1. cobalt phosphoselenide (space group No. 61): r²SCAN+rVV10 shear modulus 115 GPa, Young modulus 274 GPa
2. FeRh2Zn (space group No. 225): r2SCAN computed band-gap energy 0.0 eV
3. Cu2HgO4 (space group No. 88): DD-r²SCANH with spin-orbit coupling computed band-gap energy 1.1 eV
4. TaFeAl (space group No. 74): r2SCAN RMS Fermi velocity vF,rms 2.09 10⁵ m/s, ħω_p,a 1.79 eV, b-axis plasma energy ħω_p 1.78 eV, Drude plasma frequency for E ∥ c 2.07 eV
5. BiCu2SbS4 (space group No. 11): HSE06 computed direct gap Eg^dir 1.61 eV
6. SrMgSi (space group No. 129): r2SCAN mass density 3.00 g/cm³, energy above the convex hull of competing phases -76 meV atom⁻¹, cohesive energy of the solid 3.20 eV/atom, DOS(EF) 0.03 per eV per atom
7. HoBeSi (space group No. 194): r2SCAN mass density 6.51 g/cm³, energy above the convex hull of competing phases -55 meV atom⁻¹, DOS(EF) 0.39 per eV per atom
8. Sc2Ni2Pd7Zn7 (space group No. 65): r2SCAN net magnetic moment μ 0.0 Bohr magnetons per atom
9. WN (space group Pm-3m), (110) surface: r2SCAN workfunction 3.9 eV; vs experimental value: WN (phase not stated): work function = 5 eV
10. Sn2GeO6 (space group Pbcn): HSE06 computed direct gap Eg^dir 3.24 eV, bandgap calculated with spin–orbit coupling (SOC) 3.24 eV
11. Mg3In2AlP3Se3 (space group No. 31): HSE06 computed band-gap energy 2.6 eV
12. Lu3GeV8O24 (space group No. 1): HSE06 site magnetic moment (max.) 0.75 μB, magnetisation μ0M 0.00 T, energy advantage of parallel spin alignment over the best alternative arrangement -3 meV per magnetic atom
13. Cs2InCr2HfSe8 (space group No. 12): r2SCAN bulk modulus B 30 GPa
14. Zr6C5N (space group No. 12): r2SCAN volume 13 Å^3/atom
15. Ba4Sc2Si2O11 (space group No. 166): HSE06 net magnetic moment μ 0.0 Bohr magnetons per atom
16. ZrIr(2 1 1) surface (space group No. 62): PBEsol workfunction 4.1 eV